Computed values

## TbSH (space group P4/nmm, no. 129)
r²SCAN results
formation energy: -1.65 eV per atom

## MgScAlS4 (space group Imma, no. 74)
DD-RSH-CAM results
theoretical band gap: 2.59 eV

## VIr2Rh (space group P4/mmm), +1% biaxial strain in the (110) plane
r²SCAN results
volume: 13.9 Å³ per atom

## HfTiNbZn (space group P4mm, no. 99)
SevenNet-l3i5 (machine-learned potential) results
shear modulus (Hill average): 27.68 GPa
Young's modulus (Hill average): 77.02 GPa
elastic constant C11: 136.5 GPa
elastic constant C12: 100.5 GPa
elastic constant C13: 111.8 GPa
elastic constant C33: 149.1 GPa

## ordered Ba0.5Ca0.5AgZn (space group P-3m1, no. 164)
r²SCAN results
lattice constant a: 4.662 Å
lattice constant c: 8.128 Å
density: 5.685 g/cm³
mean distance to the nearest neighbour: 2.924 Å

## ordered Fr3TeSe0.5S0.5 (space group P3, no. 143)
PET-MAD-S 1.6 (machine-learned potential) results
volume: 47.0 Å³ per atom

## Rb2CaBr2I2 (space group I4/mmm, no. 139)
HSE06+BSE results
refractive index at 589 nm with excitons: 1.946

## InAl3BAs5 (space group R3m)
HSE12 results
theoretical smallest direct gap: 0.493 eV

## ordered Sr3Si0.5Ge0.5O (space group Imm2, no. 44), under 2 GPa pressure
r²SCAN results
theoretical band gap: 0.36 eV

## SrBaAgBi (space group F-43m)
vdW-DF3-opt1 results
volume: 33.3 Å³ per atom

## CsKPbF6 (space group P312, no. 149)
r²SCAN results
formation energy: -2.61 eV per atom

## Rb2KTeH (space group P4/mmm), +3% uniaxial strain along [100], other dimensions held
PBEsol results
energy relative to the unstrained cell: 2.947 meV/atom
uniaxial stress, positive in tension: 0.932 GPa

## CoNiCuSn2 (space group P3m1, no. 156), -1% equibiaxial strain in (11-20)
r²SCAN results
remark: without LO-TO splitting
highest zone-center phonon frequency: 272 cm⁻¹

## aluminum antimonate (AlSbO4) (space group Cmcm, no. 63)
HSE06 results
density: 5.070 g/cm³
mean distance to the nearest neighbour: 1.861 Å
lattice constant a: 5.410 Å
lattice constant b: 8.643 Å
lattice constant c: 5.960 Å
mean distance from the Sb site to its 4 nearest neighbours: 1.884 Å

## ordered BaGaAlSe2.5S1.5 (space group P1, no. 1)
r²SCAN+D4 results
static dielectric constant: 8.4

## CsGaPH (space group P3m1)
PBEsol results
static dielectric constant: 11.6

## Ru2NiPdP2 (space group P-4m2)
vdW-DF-C09 results
highest zone-centre vibration of the computed cell: 454.1 cm⁻¹

## W4Rh (space group I4/mmm, no. 139)
r²SCAN+SOC results
formation energy: 0.21 eV per atom

## Sr3CaSO3 (space group Amm2, no. 38)
r²SCAN results
mean distance from S to its 6 nearest neighbours: 2.779 Å

## LaLuAg2O2 (space group Imma, no. 74)
r²SCAN results
volume: 19.5 Å³ per atom

## Na3LiSe2 (space group P-4m2)
HSE06 results
lattice constant a: 4.685 Å
lattice constant c: 6.627 Å
density: 2.670 g/cm³
mean distance to the nearest neighbour: 2.853 Å

## ordered Mg0.5Hg0.5Se (space group P-4m2, no. 115), +1.2% equibiaxial strain in (001)
r²SCAN results
remark: without LO-TO splitting
highest zone-center phonon frequency: 279 cm⁻¹

## CuGaI4 (space group I-4, no. 82), under 2 GPa pressure
CHGNet 0.3.0+D3(BJ) (machine-learned potential) results
remark: without LO-TO splitting
highest zone-center phonon frequency: 176 cm⁻¹

## CdHgZnTe3 (space group Cm, no. 8)
PBEsol results
bulk modulus: 44 GPa